DFT-r2SCAN gives Zr₃Rh₅ in #63 (r2SCAN structure, axes b < c < a) a G/A (ballistic) across (111) of 0.299 ×10¹⁵ S/m².
HSE06-D3(BJ)//r2SCAN+rVV10 with a CCSD(T) cluster correction gives the reaction Ge-H* + MoO2Cl2 → Ge-MoO2Cl* + HCl (ligand exchange on a hydrogen-ended surface) on H-ended Ge(111), one H bonded to each top-layer Ge atom (1.25 nm² cell) (remark: not checked against measurements) a barrier height referenced to the adsorbed state of 1.21 eV, a reverse activation barrier measured from the adsorbed final state of 0.69 eV and an overall kinetic barrier for reaction and desorption (largest cumulative climb between any state and a later one) of 1.21 eV.
DFT-r2SCAN predicts that crystalline germanium (Fd-3m) doped to 1.4×10²¹ cm⁻³ with substitutional boron (3.12 atomic percent) (periodic array of neutral dopants, at the undoped r2SCAN lattice, no spin-orbit coupling, conduction band edge taken at L) (remark: not checked against measurements) has an rms hole–impurity matrix element times supercell volume at momentum transfer 0.78 Å⁻¹, 0.40 eV from the band edge of 22 eV Å³.
rev-vdW-DF2 on r2SCAN+rVV10 geometries gives one Nb atom on free-standing monolayer 1H-MoS2 with O in place of one S of the upper face (remark: the same calculation in r2SCAN+rVV10 missed its lab check) a transition-state energy for penetration relative to the free atom of -1.33 eV and an energy at the top of the pass-through path measured from the adatom state on the pristine monolayer of 1.64 eV.
DFT-r2SCAN predicts that an In atom (bonded to 6 O; to 5 O without the defect; 2.56 Å from the defect) at interstitial H (charge -1; as a hydroxyl; nearest metals Ga at 2.4 Å, In at 2.6 Å, In at 2.7 Å, Ga at 2.7 Å and Ga at 2.9 Å) in amorphous InGaZnO4 of low density (5.53 g/cm³) (remark: not checked against measurements; a learned potential made the glass; metals trap two of the electrons, and in HSE06 such forms are almost never as stable as charge +1; without the cell's charged background, about 0.2 eV higher per unit of positive charge; with the core hole its sign may differ) has an initial-state In 1s core-level binding energy shift relative to the In average in the defect-free film of -0.20 eV and an initial-state In 1s core-level binding energy shift relative to the same atom in the defect-free structure of -0.26 eV.
DFT-HSE06 predicts that Mn_Ga in β-gallium sesquioxide (in its lowest form at each charge) (remark: the supercell may bias an open shell's anisotropy; not checked against measurements) has a lowest principal value of the force dipole tensor at defect charge q = -1, Fermi level at the top of the valence band (positive when it dilates the crystal) of 7.3 eV, a middle of the three eigenvalues of the elastic dipole P, charge state q = -1, Fermi level pinned at the VBM, P > 0 for expansion of 8.0 eV and a highest principal component of the elastic dipole tensor, P_max (charge state -1, Fermi level at the valence band maximum, positive for expansion of the host) of 9.2 eV.
r2SCAN on r2SCAN+rVV10 geometries predicts that a C atom (bonded to 3 H and C) of intact adsorbed RuCpEt(CO)2 on Ru(0001), with a quarter layer of O in hcp hollows (2×2) (coverage 0.99 per nm²) (remark: at best metastable, as a reacted form is lower; the hole is probably overscreened in this small cell) has a Bader charge on C in the core-hole state, including the charge of the hole of -1.10 e and a Bader electrons gained by the adsorbate upon core-hole creation (overestimates the charge transfer) of 0.69.
optB88-vdW//rev-vdW-DF2 gives an adlayer of ScCp on Sc/Si-terminated ScSi(010) (axes c < a < b) (1.16 nm² cell) (remark: not checked against measurements) an E_f per adsorbate at 0.9 nm⁻² (average, referenced to Sc(s), CH₄(g) and H₂(g)) of 4.44 eV, an E_f per adsorbate at 3.4 nm⁻² (average, referenced to Sc(s), CH₄(g) and H₂(g)) of 3.70 eV and an E_f per adsorbate at 4.3 nm⁻² (average, referenced to Sc(s), CH₄(g) and H₂(g)) of 3.73 eV.